β-Si3N4(0001) with 6.0 OH and 6.0 NH per nm², reaction O-H* + Hf(NO3)4 → O-Hf(NO3)3* + HNO3, 1.50 nm² cell, gas at 10 Pa by transition-state theory on HSE06-D3(BJ)//r²SCAN+rVV10 (remark: r2SCAN+rVV10 missed its lab check on sticking probabilities; includes a surface proton's move; the slab has a lower form) -> log₁₀ of the net reaction rate per surface site (s⁻¹) at 150 °C, side reactions ignored 0.2, log₁₀ of the net reaction rate per surface site (s⁻¹) at 250 °C, side reactions ignored 2.3, log₁₀ of the net reaction rate per surface site (s⁻¹) at 350 °C, side reactions ignored 1.6, log₁₀ of the net reaction rate per surface site (s⁻¹) at 450 °C, side reactions ignored 1.0
amorphous TiO2 with 4.1 OH per nm², reaction AcOH → OAc* + H* (by O-H scission; AcOH = acetic acid), 1.46 nm² cell, gas at 10 Pa by transition-state theory on HSE06-D3(BJ)//r²SCAN+rVV10 (remark: r2SCAN+rVV10 missed its lab check on sticking probabilities; one patch of a glass that a learned potential made; the product can fall back, so it assumes a further step that takes 1 s; with estimated vibrations) -> log₁₀ of the net reaction rate per surface site (s⁻¹) at 150 °C, side reactions ignored -2.4, log₁₀ of the net reaction rate per surface site (s⁻¹) at 250 °C, side reactions ignored -3.9, log₁₀ of the net reaction rate per surface site (s⁻¹) at 350 °C, side reactions ignored -5.6, log₁₀ of the net reaction rate per surface site (s⁻¹) at 450 °C, side reactions ignored -6.8
amorphous SiO₂ with 4.1 OH/nm², reaction C8H11O2Si* + H2 → C8H12O2Si + H* at a full inhibitor layer of trimethoxy(phenyl)silane (bound by SiPh(OMe)3 + H* → SiC8H11O2* + CH4O; 2.1 per nm²), 1.45 nm² cell, gas at 10 Pa by transition-state theory on ωB97M-V//r²SCAN+rVV10 (remark: r2SCAN+rVV10 missed its lab check on layers' densities and losses; one patch of a glass that a learned potential made; the slab has a lower form) -> log₁₀ of the net reaction rate per surface site (s⁻¹) at 150 °C, side reactions ignored -30.3, log₁₀ of the net reaction rate per surface site (s⁻¹) at 250 °C, side reactions ignored -24.1, log₁₀ of the net reaction rate per surface site (s⁻¹) at 350 °C, side reactions ignored -19.9, log₁₀ of the net reaction rate per surface site (s⁻¹) at 450 °C, side reactions ignored -16.8
bare tungsten(110), reaction [C6H5N]H* + Ta(NtBu)(NMe2)3 → [C6H5N]Ta(NtBu)(NMe2)2* + HNMe2 (Ta(NtBu)(NMe2)3 = (tert-butylimido)tris(dimethylamido)tantalum) at a full inhibitor layer of aniline (bound by aniline → C6H6N* + ½ H2; 2.0 per nm²), 1.48 nm² cell, gas at 10 Pa by transition-state theory on optB88-vdW//r²SCAN+rVV10 (remark: not checked against measurements; with estimated vibrations) -> log₁₀ of the net reaction rate per surface site (s⁻¹) at 150 °C, side reactions ignored -2.4, log₁₀ of the net reaction rate per surface site (s⁻¹) at 250 °C, side reactions ignored -3.2, log₁₀ of the net reaction rate per surface site (s⁻¹) at 350 °C, side reactions ignored -3.8
bare ruthenium(0001), reaction [C2H2N3]H* + Ru(EtCp)2 → [C2H2N3]Ru(EtCp)* + EtCpH (Ru(EtCp)2 = bis(ethylcyclopentadienyl)ruthenium) at a full inhibitor layer of 1,2,4-triazole (bound by triazole → C2H3N3*; 3.8 per nm²), 1.57 nm² cell, gas at 10 Pa by transition-state theory on r²SCAN+rVV10 (remark: not checked against measurements; the product can fall back, so it assumes a further step that takes 1 s; with estimated vibrations) -> log₁₀ of the net reaction rate per surface site (s⁻¹) at 150 °C, side reactions ignored -31.7, log₁₀ of the net reaction rate per surface site (s⁻¹) at 250 °C, side reactions ignored -28.0, log₁₀ of the net reaction rate per surface site (s⁻¹) at 350 °C, side reactions ignored -23.5
amorphous Al₂O₃ with 7.2 OH/nm², reaction [C4H10O3P]* + Mo(CO)6 → [C4H10O3P]Mo(CO)5* + CO at a full inhibitor layer of butylphosphonic acid (bound by BuPO3H2 + OH* → PC4H10O3* + H2O; 5.4 per nm²), 1.11 nm² cell, gas at 10 Pa by transition-state theory on rev-vdW-DF2//r²SCAN+rVV10 (remark: not checked against measurements; a higher saddle may lie on the way; from a constrained structure, not a true saddle; one patch of a glass that a learned potential made; the constraint may raise the top; the reference layer relaxed to a lower form; the slab has a lower form; with estimated vibrations) -> log₁₀ of the net reaction rate per surface site (s⁻¹) at 150 °C, side reactions ignored -26.1, log₁₀ of the net reaction rate per surface site (s⁻¹) at 250 °C, side reactions ignored -21.2, log₁₀ of the net reaction rate per surface site (s⁻¹) at 350 °C, side reactions ignored -17.8
bare TiN(100), reaction Ru(EtCp)(dmpd) → Ru(dmpd)* + EtCp* (Ru(EtCp)(dmpd) = (2,4-dimethylpentadienyl)(ethylcyclopentadienyl)ruthenium) at a full inhibitor layer of butanethiol (bound by BuSH → C4H9S* + ½ H2; 5.6 per nm²), less one molecule per cell,, 1.78 nm² cell, gas at 10 Pa by transition-state theory on rev-vdW-DF2//r²SCAN+rVV10 (remark: not checked against measurements; from a constrained structure, not a true saddle; its electronic state is in doubt; the final products' energy is unknown; the reference layer relaxed to a lower form; with estimated vibrations) -> log₁₀ of the net reaction rate per surface site (s⁻¹) at 150 °C, side reactions ignored -74.5, log₁₀ of the net reaction rate per surface site (s⁻¹) at 250 °C, side reactions ignored -60.5, log₁₀ of the net reaction rate per surface site (s⁻¹) at 350 °C, side reactions ignored -50.9
amorphous HfO₂ with 6.7 OH/nm², reaction [C2H5O]* + HfI4 → I* + [C2H5O]HfI3 at a full inhibitor layer of ethanol (bound by EtOH + OH* → C2H5O* + H2O; 5.9 per nm²), 1.19 nm² cell, gas at 10 Pa by transition-state theory on HSE06-D3(BJ)//r²SCAN+rVV10 (remark: not checked against measurements; from a constrained structure, not a true saddle; in the adsorbed product the ligand only bridges to the surface; one patch of a glass that a learned potential made; other bonds change too; the products lie above the transition state; with estimated vibrations) -> log₁₀ of the net reaction rate per surface site (s⁻¹) at 150 °C, side reactions ignored 4.0, log₁₀ of the net reaction rate per surface site (s⁻¹) at 250 °C, side reactions ignored 3.9, log₁₀ of the net reaction rate per surface site (s⁻¹) at 350 °C, side reactions ignored 3.8
bare molybdenum(110), reaction MoO2Cl2 → MoO2Cl* + Cl* at a full inhibitor layer of methanethiol (bound by MeSH → CH3S* + ½ H2; 7.8 per nm²), 1.54 nm² cell, gas at 10 Pa by transition-state theory on rev-vdW-DF2//r²SCAN+rVV10 (remark: not checked against measurements; a product has no bond to the surface, and might desorb; an inhibitor lifts off the surface, over an unknown barrier; an unconfirmed saddle; includes a rearrangement of the surface; the adsorbed precursor is ionized, so this holds only at about one per cell; the inhibitors move aside, over an unknown barrier; the product can fall back, so it assumes a further step that takes 1 s; with estimated vibrations) -> log₁₀ of the net reaction rate per surface site (s⁻¹) at 250 °C, side reactions ignored -8.5, log₁₀ of the net reaction rate per surface site (s⁻¹) at 400 °C, side reactions ignored -9.8, log₁₀ of the net reaction rate per surface site (s⁻¹) at 550 °C, side reactions ignored -10.6
bare copper(111), reaction [C2H5O]* + HfCp(NMe2)3 → NMe2* + [C2H5O]Hf(C5H5)(NMe2)2 (HfCp(NMe2)3 = (cyclopentadienyl)tris(dimethylamido)hafnium) at a full inhibitor layer of ethanol (bound by EtOH → C2H5O* + ½ H2; 4.7 per nm²), less one molecule per cell,, 1.48 nm² cell, gas at 10 Pa by transition-state theory on optB88-vdW//r²SCAN+rVV10 (remark: not checked against measurements; from a constrained structure, not a true saddle; with estimated vibrations) -> log₁₀ of the net reaction rate per surface site (s⁻¹) at 150 °C, side reactions ignored 2.1, log₁₀ of the net reaction rate per surface site (s⁻¹) at 250 °C, side reactions ignored 1.2, log₁₀ of the net reaction rate per surface site (s⁻¹) at 350 °C, side reactions ignored 0.6
(0001)-oriented 4H-SiC whose topmost Si atoms each carry one OH, reaction O-H* + MoO2Cl2 → O-MoOCl2(OH)*, 0.98 nm² cell, gas at 10 Pa by transition-state theory on optB88-vdW//r²SCAN+rVV10 (remark: r2SCAN+rVV10 missed its lab check on sticking probabilities; a higher saddle may lie on the way; a lower path may exist; an unconfirmed saddle; on the hexagonally stacked one of this polytype's two terraces; the product can fall back, so it assumes a further step that takes 1 s; with estimated vibrations) -> log₁₀ of the net reaction rate per surface site (s⁻¹) at 150 °C, side reactions ignored -14.4, log₁₀ of the net reaction rate per surface site (s⁻¹) at 250 °C, side reactions ignored -13.2, log₁₀ of the net reaction rate per surface site (s⁻¹) at 350 °C, side reactions ignored -13.5, log₁₀ of the net reaction rate per surface site (s⁻¹) at 450 °C, side reactions ignored -13.8
amorphous MoO3 with 4.1 OH per nm² (a model of molybdenum's native oxide), reaction [C2H3O2]* + Ru(tmm)(CO)3 → [C2H3O2]Ru(tmm)(CO)2* + CO (Ru(tmm)(CO)3 = tricarbonyl(trimethylenemethane)ruthenium) at a full inhibitor layer of acetic acid (bound by AcOH + OH* → C2H3O2* + H2O; 4.1 per nm²), 1.46 nm² cell, gas at 10 Pa by transition-state theory on optB88-vdW//r²SCAN+rVV10 (remark: not checked against measurements; a structure isn't fully relaxed; from a constrained structure, not a true saddle; one patch of a glass that a learned potential made; the reference layer relaxed to a lower form; with estimated vibrations) -> log₁₀ of the net reaction rate per surface site (s⁻¹) at 150 °C, side reactions ignored -13.9, log₁₀ of the net reaction rate per surface site (s⁻¹) at 250 °C, side reactions ignored -11.4, log₁₀ of the net reaction rate per surface site (s⁻¹) at 350 °C, side reactions ignored -9.6